[r2SCAN meta-GGA] magnesium platinum antimonide Mg2PtSb (space group F-43m): net magnetic moment = 0.00 μB/atom
[HSE06 hybrid DFT] CaCdGe2O6 (space group R3): volume = 11.4 Å³/atom
[r2SCAN meta-GGA] barium copper selenide BaCu2Se2 (space group I4/mmm): density = 6.52 g/cm³, energy above competing phases = 28 meV/atom, cohesive energy = 4.00 eV/atom
[HSE06 hybrid DFT] MgGeAs2 (space group I-42d): formation energy = -0.34 eV/atom
[r²SCAN with independent particles and HSE06's gap] zircon-type ScVO4: Abbe number = 24.9
[r2SCAN meta-GGA] AlRhO3 (space group R-3): electronic permittivity by r2SCAN = 5.85
[HSE06 hybrid DFT] Pb2(SeO3)F2 (space group Cm): calculated least direct gap = 4.52 eV
[r²SCAN+rVV10] thallium barium iodide TlBaI3 (space group Cmcm): volume = 45.8 Å³/atom
[r²SCAN+rVV10] CsSiPTe (space group P-1): calculated band gap = 1.10 eV
[r²SCAN, averaged at 300 K] Li5PaO5 (space group C2/m): mean hole mass = 2.16 mₑ
[optB86b-vdW] silver platinum telluride AgPtTe3 (space group R3m): net magnetic moment = 0.00 μB/atom
[r2SCAN meta-GGA] potassium tin hydride KSnH3 (space group Cm): electronic permittivity by r2SCAN = 3.53
[r²SCAN+rVV10] sodium praseodymium bromide NaPr2Br6 (space group P-3): volume = 27.9 Å³/atom
[r²SCAN+rVV10] cesium potassium thorium phosphide Cs4KThP3 (space group C2/m): formation energy = -0.69 eV/atom
[r2SCAN meta-GGA] Li2CuNbS4 (space group P-42m): volume = 25.2 Å³/atom
[r2SCAN meta-GGA] Hf2AlN MAX phase: density = 10.57 g/cm³, energy above competing phases = 34 meV/atom, cohesive energy = 6.45 eV/atom, states at Fermi level = 0.32 per eV per atom
[r2SCAN meta-GGA] potassium hydride K3H2 (space group P-3m1): least plasma energy over polarisations = 0.14 eV, share of sunlight that a flat surface absorbs = 66 %, plasmonic quality −ε1/ε2 at 633 nm = 0.00, reflectance at 633 nm = 13 %, transmittance of daylight through a film 10 nm thick = 71 %
[HSE06 hybrid DFT] potassium zinc phosphide KZn4P3 (space group R-3m): calculated least direct gap = 1.44 eV
[r2SCAN meta-GGA] CsB(OH)4·2H2O (space group C2): volume = 9.6 Å³/atom
[r2SCAN meta-GGA] praseodymium boride PrB6 (space group Pm-3m) (remark: 4f moments left out): net magnetic moment = 0.00 μB/atom
[r²SCAN+rVV10] SrCaAg2P2 (space group P-3m1): volume = 21.7 Å³/atom
[r2SCAN meta-GGA] RbBiO2 (space group R-3m): density = 7.25 g/cm³, energy above competing phases = 140 meV/atom
[r²SCAN+rVV10] Rb2GeI2Br2 (space group I4/mmm): calculated band gap = 1.25 eV
[r²SCAN+rVV10] Cs4HfSiP4 (space group C2): calculated band gap = 1.43 eV
[a learned potential, on a structure that the potential relaxed and DFT didn't] LaMgBeSi (space group Cmmm): volume by a learned potential, on a structure that it relaxed and DFT didn't = 20.73 Å³ per atom, formation energy by a learned potential, on a structure that it relaxed and DFT didn't = -0.309 eV per atom, energy above rivals by a learned potential, on a structure that it relaxed and DFT didn't = 158 meV per atom
[HSE06 hybrid DFT] silver iodide AgI2 (space group C2/m): calculated band gap = 1.83 eV
[DFT (PBE)] Ti7Ru4Cu4 (space group I4/mmm): formation energy = -0.46 eV/atom
[r2SCAN meta-GGA] L10 PtCd: share of sunlight that a flat surface absorbs = 35 %, plasmonic quality −ε1/ε2 at 633 nm = 0.39, reflectance at 633 nm = 60 %, transmittance of daylight through a film 10 nm thick = 31 %
[r²SCAN+rVV10] lead sulfide PbS (space group Cmcm): lowest optical vibration at Γ = 26 cm⁻¹, highest vibration at Γ, with the longitudinal shift = 269 cm⁻¹
[r²SCAN+rVV10] sodium aluminum bromide NaAlBr4 (space group I-42m): calculated least direct gap = 5.07 eV
[r2SCAN meta-GGA] CsRb2SiF7 (space group P4/mbm): formation energy = -3.33 eV/atom
[an independent-particle absorption spectrum (r²SCAN+rVV10, shifted to HSE06's gap)] copper zirconium bromide Cu2ZrBr6 (space group Cm): birefringence at 589 nm = 0.285, refractive index at 589 nm = 2.30, calculated height of the onset of absorption above the band gap = 0.09 eV